PBE run on Ta2Nb2AsP3 (space group Pmm2), -1.2% uniaxial deformation along [100] (remark: doubtful: the k-mesh, or the interpolation on it, may be too coarse) finished: electronic density of states near the Fermi level (within about 0.2 eV) = 0.123 states/eV per atom
PBE run on lanthanum yttrium telluride LaYTe6, two-dimensional structure, ε_biax = +3% in plane (remark: doubtful) finished: electronic density of states near the Fermi level (within about 0.2 eV) = 0.308 states/eV per atom
PBEsol run on AgMgGa2Ge2 (space group P3m1) finished: electronic density of states near the Fermi level (within about 0.2 eV) = 0.363 states/eV per atom
PBE run on nickel zinc bismuth arsenide Ni2Zn2BiAs (space group P4mm) finished: electronic density of states near the Fermi level (within about 0.2 eV) = 0.469 states/eV per atom
PBE run on Co-Cu-Al compound Co2Cu3Al3 (space group P-6m2) finished: electronic density of states near the Fermi level (within about 0.2 eV) = 0.667 states/eV per atom, electron spin polarization in an energy window around EF = -3.86 %, largest on-site spin moment = 0.158 μ_B
MS2 run on Ir-Al compound IrAl2 (space group P4/mmm) finished: electronic density of states near the Fermi level (within about 0.2 eV) = 0.326 states/eV per atom, average Fermi velocity = 8.395 10⁵ m/s
r2SCAN+rVV10 run on magnesium cadmium copper oxide MgCdCu2O4 (space group P4mm), at a pressure of 7.5 GPa finished: electronic density of states near the Fermi level (within about 0.2 eV) = 0.251 states/eV per atom
rVV10 run on hafnium titanium iridium silicide HfTiIr2Si4 (space group Pm), -3% uniaxial deformation along [010] finished: electronic density of states near the Fermi level (within about 0.2 eV) = 0.566 states/eV per atom, elastic strain energy = 5.132 meV atom⁻¹, uniaxial stress σ (positive in tension) = -3.479 GPa
PBEsol run on Ta2Mo (space group Fmmm) finished: electronic density of states near the Fermi level (within about 0.2 eV) = 0.862 states/eV per atom, average Fermi velocity = 5.871 10⁵ m/s, isotropic shear modulus μ (Hill approximation) = 72.14 GPa, VRH Young's modulus = 195.8 GPa, orientationally averaged unscreened plasma frequency = 7.908 eV, direction-averaged ρλ = 5.642 10⁻¹⁶ Ω m²
LDA run on CdO (space group P4/nmm), on the lattice of SnO finished: electronic density of states near the Fermi level (within about 0.2 eV) = 0.628 states/eV per atom
r²SCAN run on TaSbCl (space group P3m1), at a pressure of 8 GPa finished: electronic density of states near the Fermi level (within about 0.2 eV) = 0.407 states/eV per atom, average Fermi velocity = 5.832 10⁵ m/s
LAK run on molybdenum iron boride MoFe2B4 (space group Immm), -0.75% uniaxial deformation along [001] (remark: doubtful: the cells may be in different spin or electronic states, so their differences needn't come from the stated change) finished: electronic density of states near the Fermi level (within about 0.2 eV) = 0.430 states/eV per atom, electron spin polarization in an energy window around EF = -13.10 %, largest on-site spin moment = 1.632 μ_B